Formula	Symmetry	Theory	Remark	Bulk modulus B [GPa]
Cs2LiAgThO4	Cm	PBEsol	-	48
cubic Mg4Au4Al3Ga	P-43m	PET-OMAD-S (machine-learned potential)	-	74
Ga4AlN3As2	Imm2	PBEsol	-	113
trigonal Hf3Si5C8	P3m1	PET-MAD-S 1.6 (machine-learned potential)	-	177
orthorhombic Ba2PdO4	Cmmm	LDA	-	94
HgPb2Sn3Te6	C2/m	PET-OMat-S (machine-learned potential)	-	36
hexagonal Ca3BPO3	P6_3/mmc	MACE-MPA-0+D3(BJ) (machine-learned potential)	-	64
SrNiCu2	R3m	PET-OMat-S (machine-learned potential)	-	60
orthorhombic Zr2Zn3Si	Pmm2	SevenNet-0 (machine-learned potential)	-	109
rhombohedral Hg2Cd3S3Te2	R3m	PET-OMat-S (machine-learned potential)	-	42
orthorhombic Cs2HgBr	Cmcm	PBEsol	-	8
orthorhombic ordered Cd0.2Hg0.8Se	Imm2	PET-OMat-S (machine-learned potential)	-	41
Ti2Ta3	C2/m	PBEsol	-	166
rhombohedral AgRhS2	R-3m	PBEsol	-	104
triclinic MgZnSi2SbP3	P1	PBEsol	-	72
monoclinic Ga4N3P	Cm	r²SCAN	-	148
tetragonal WPdNi2Ge2	P4mm	PBEsol	-	209
RuCuAl2	Cmmm	PBEsol	-	175
Cs2Li2SeTe	P4mm	PBEsol	-	19
monoclinic VNbGe4	C2/m	PET-OMAD-S (machine-learned potential)	-	139
cubic ScAlIn	F-43m	SevenNet-l3i5 (machine-learned potential)	-	73
monoclinic Lu3ScTi2Co6	Cm	MACE-MPA-0 (machine-learned potential)	-	100
cubic Ag3TlTiS4	P-43m	PET-OMat-S (machine-learned potential)	-	35
orthorhombic Fe6Co2NiSi3	Imm2	PBEsol	-	231
rhombohedral Cd2BiSbO6	R-3	SevenNet-0 (machine-learned potential)	-	126
rhombohedral Na4ZnAs2	R-3m	PBEsol	-	23
tetragonal CuNb2Sb3	P-4m2	PBEsol	-	135
monoclinic Hf2VCN2	Cm	PET-OMat-S (machine-learned potential)	-	235
hexagonal NbCuB	P-62m	PBEsol	-	246
cubic MnSnF6	Fm-3m	PBEsol	not the ground state	78
NiGe	Pmmn	PBEsol	-	158
trigonal TiSi2S6	P-31m	PBEsol	-	109